Calculated properties

1. BiO(NO₃) (Aem2, No. 39): r2SCAN+rVV10 depth of the monolayer conduction band minimum below the vacuum level 5.12 eV, overall nucleus-to-nucleus thickness of the 2D sheet 8.99 Å, interlayer distance in the bulk crystal 9.43 Å, distance of closest approach between atoms of different layers 2.78 Å
2. alpha-MnC₂O₄·2H₂O(100) surface, terminated by H over O: r2SCAN+U+rVV10 sphere-integrated magnetic moment of the topmost manganese atoms 4.28 μB
3. ordered Ge₀.₁₂₅Si₀.₈₇₅ (P4̄3m, No. 215), point defect Sn_Ge, growth conditions giving the lowest defect formation energy: r2SCAN with HSE06 band edges defect formation energy ΔHD,q (q = 0, EF = EV) 0.59 eV
4. EuCu₄Al₈(101) surface (I4/mmm, No. 139), terminated by a half layer of Al over Al and Cu₂Al₂: DFT (r2SCAN) work function φ 4.33 eV
5. ordered Ga₀.₂₅Al₀.₇₅N(001) surface (Pm, No. 6), terminated by GaN over AlN, from the bulk band edges: hybrid DFT (HSE06) ionization potential 6.74 eV
6. GaAl2P3 (Cc), (010) surface, ending in GaAlP2 over Al2P2, from the bulk band edges: hybrid DFT (HSE06) CBM depth below vacuum 3.76 eV
7. monoclinic HfO₂ (P2₁/c, No. 14), (N_O–N_O) defect complex: DFT (r2SCAN) (remark: N_O–N_O(+6) may not be converged) trap level Et − Ev (+6/+4) -0.53 eV
8. L12 Ni₃Cu, neutral point defect Vac_Cu, under copper-rich conditions: DFT (r2SCAN) defect formation enthalpy ΔHf 1.59 eV